## α-cristobalite SiO2(101) at a single-silanol coverage of 4.9 groups/nm², etch step (*O)3Si(OCH3) + H2O(g) → (*O)2Si(OCH3)(OH) + *OH (H2O breaking the Si-O back bond), 1.63 nm² cell
HSE06-D3(BJ)//r²SCAN+rVV10 results
remark: r2SCAN+rVV10 missed its lab check on barriers
barrier height ΔE‡ above the adsorbed pre-reaction complex: 1.89 eV
TS energy relative to isolated reactants: 1.19 eV
back-reaction barrier: 0.54 eV

## clean Si(001)-2×1, calculated in a cell of four dimers, reaction Si2H6(g) → SiH3* + SiH3* (dissociative adsorption; the two halves go to facing atoms of two dimer rows) at whichever two nearby dimer atoms give the lowest path (bare Si and bare Si), 1.18 nm² cell
rev-vdW-DF2//r²SCAN+rVV10 results
remark: r2SCAN+rVV10 missed its lab check on barriers; a spin crossing wasn't calculated; a state with two lone dangling bonds may have a lower, spin-polarized form
ΔE‡ (from the adsorbed state): 0.46 eV
E_TS relative to separated reactants: -0.14 eV
overall reaction barrier, maximum energy rise from any state to a subsequent state: 0.46 eV